Calculated properties

At the DFT (PBE) level, Ag1 Pb1 (Pm3̄m) shows an elastic constant C44 of 12.57 GPa and a Poisson's ratio (Hill average) of 0.440.